Computed values

With r²SCAN ΔSCF on r²SCAN+rVV10 geometries, we obtain for a C atom (in C10H30N5Ta; bonded to 3 H and N; one of 10 alike) of reacted Ta(NMe2)5 (split into C8H24N4Ta (on Ga and O) and C2H6N (on Ga)) on bare non-crystalline InGaZnO₄ (coverage 0.86 × 10¹⁴ cm⁻²) (remark: its lab check passed, but had no case like this; one small patch, and a learned potential made the glass; other products may be lower) a C 1s core ionization energy (relative to the vacuum level of the surface with no adsorbate, calibrated using one experimental peak) of 291.22 eV.